DD-PBE0 on HSE06 geometries gives zinc at an interstitial site in Si (charge +1, spin 1/2, about Td symmetry, nucleus: Si with 4 Si at 2.35 to 2.36 Å, 9.73 Å from the atom with the most spin, mean of 12 alike) (remark: probably depends on the cell's size; the isotropic part lacks core polarization) a ²⁹Si isotropic hyperfine coupling constant of -2.82 MHz and an anisotropic ²⁹Si hyperfine constant b (A∥ = a + 2b) of -0.30 MHz.